Task: estimate the WC result for Hg4SSeTe2 (space group P1) (remark: doubtful: it includes the strain energy of another functional's geometry).
Answer: energy relative to the I-42m order -4.348 meV/atom

Q: What does r2SCAN+SOC give for MgAgZn2Se4 (space group P1, triclinic) (remark: doubtful: it includes the strain energy of another functional's geometry)?
A: The energy relative to the I-42m order is -7.829 meV/atom.

Task: estimate the PET-OMat-S (machine-learned potential) result for Cd3HgTe4 (space group Pc, monoclinic).
Answer: energy relative to the I-42m order -0.425 meV/atom

Task: estimate the PBEsol+D3(BJ) result for Li3AgI4 (space group Pmm2, orthorhombic) (remark: doubtful: it includes the strain energy of another functional's geometry).
Answer: energy relative to the I-42m order 0.128 meV/atom